SOGGA predicts that Ba5ZnIn2 (Pbam) has a theoretical band gap of 0.00 eV.

MEAM (force field) predicts that Mn$_{2}$FeNi intermetallic (I-4m2) has a volume of 11.9 Å³ per atom.